Formula; Space group; Functional; Lattice constant a [Å]; Cell parameter along the b axis [Å]; c-axis lattice parameter [Å]; ρ_calc [g/cc]; Average nearest-neighbor distance [Å]; Minimum first-shell coordination distance d_min of S [Å]
triclinic C10H6S2; P-1; HSE06+D3; 5.798; 7.773; 9.578; 1.508; 1.220; 1.718